First-principles data

N12 run on Fr2AsCl5 in #107, neutral vacant Fr site, 32-atom cell (remark: doubtful: the moment doesn't fit the electron count, so bands are partly filled on this k-mesh) finished: total spin magnetic moment of the cell = 0.810 μB, largest atomic spin magnetic moment = 0.067 μB
HSE06 run on RbCuTe3 in #15, Pd dopant on a Cu site, 1 in 6 finished: N(E) within ~0.4 eV of E_F = 0.254 states/eV per atom
HSE06 run on ordered Mg0.5Zn0.5Ga3 in #123, neutral vacant Ga site (next to 8 Ga and 4 Mg), 32-atom cell, from the pure elements (remark: doubtful: it includes the strain energy of another functional's geometry) finished: defect formation energy = 0.03 eV
optB88-vdW run on PtCu2 in #141, (001) face, 5.6 Å film (remark: doubtful: it includes the strain energy of another functional's geometry) finished: surface energy σ = 2.03 J m-2
HSE06 run on LaPdIn in #189 (remark: doubtful: it includes the strain energy of another functional's geometry) finished: formation enthalpy = -0.97 eV/atom
r²SCAN run on In3Sn5 in Pmmm, neutral Sn interstitial, 32-atom cell finished: N(E) within ~0.4 eV of E_F = 0.481 states/eV per atom
LDA run on Rh4Pt in #87 finished: N(E) within ~0.2 eV of E_F = 1.456 states/eV per atom
HSE06 run on Cs4Au2AsBi in #38, Sn dopant on a Bi site, 1 in 4 finished: substitution energy E_sub = 0.96 eV
r2SCAN+rVV10 run on Ti8Al3 in #12, neutral vacant Al site (next to 12 Ti), 33-atom cell finished: N(E) within ~0.4 eV of E_F = 1.040 states/eV per atom
HSE06+D3(BJ) run on Nb2VS6 in #8 (remark: doubtful) finished: theoretical energy band gap = 0.52 eV
PET-OMAD-S (machine-learned potential) run on Sc3SiSe2 in #15, neutral vacant Sc site (site 2 of 2), 36-atom cell, from the pure elements finished: defect formation energy = 3.20 eV
PBEsol run on Y2NiZnO6 in #148, (11-20) face, 5.4 Å film finished: conduction band minimum below the vacuum level = 5.77 eV